Calculated properties

We ran PBEsol on neutral antisite scandium on the aluminum sublattice (ScAl) (site 2 of 2) in ScInAl2N4 (P3m1) (32-atom cell) and found that its average outward relaxation of the first-neighbor shell around the defect is 0.114 Å and its greatest distance moved by any host atom is 0.129 Å. We ran PBE on a neutral In vacancy in Li2IrIn (F-43m) (32-atom cell) and found that its N(E) within ~0.4 eV of E_F is 0.325 states/eV per atom. When Ta12Ga3Ge (Fm-3) is calculated with PBE, the density is 14.57 g cm⁻³, the avg. NN distance r_NN is 2.670 Å, the unit cell dimension a is 10.38 Å, the average distance from Ge to its 12 nearest neighbors is 2.887 Å and the average distance from Ga to its 12 nearest neighbors is 2.906 Å. We ran PBE on ordered Zn0.75Cd0.25Se (P-43m) and found that its volume is 25 Å³ per atom. When SnSi2S3O3 (P1) is calculated with PBE+D3, the ΔE_mix vs. C2 SnSi2O6 and C2 SnSi2S6 is 49.96 meV/atom. We ran PBE on SnGeSi10 (Cm) and found that its average distance from Ge to its 4 nearest neighbors is 2.435 Å and its average distance from Sn to its 4 nearest neighbors is 2.574 Å. We ran LAK on Te substituting for Se (site 3 of 4) in HfSn3Se8 (P2/m) (1 in 16) (remark: doubtful: it includes the strain energy of another functional's geometry) and found that its ΔE_sub is 0.6 eV. We ran PET-OMat-S (machine-learned potential) on K4PtNi (R-3m) and found that its elastic modulus C44 is 5.87 GPa, its Hill-averaged Poisson ratio is 0.332, its longitudinal wave speed c_L in a polycrystal is 2.407 km s⁻¹, its S-wave velocity of the polycrystalline material is 1.207 km s⁻¹ and its Debye temperature from elastic wave velocities is 119.5 K. We ran PBE on BeCd2Te3 (P3m1) and found that its theoretical largest gap near E_F is 1.195 eV and its theoretical electronic gap between occupied and empty levels is 1.195 eV. When the (1 0 0) surface of PtNiSi2 (Pmn21) (5.2 Å film) is calculated with LDA, the work function Φ is 4.9 eV. When the (001) surface of rutile VO2 (P42/mnm) (5.6 Å film) is calculated with PBEsol, the N(E) within ~0.2 eV of E_F is 0.489 states/eV per atom, the spin polarisation of the electronic states near the Fermi level is 93.02 % and the largest local magnetic moment (spin contribution) is 1.096 μ_B. We ran LAK on cubic K2CrF6 (Fm-3m) and found that its volume is 14 Å³ per atom.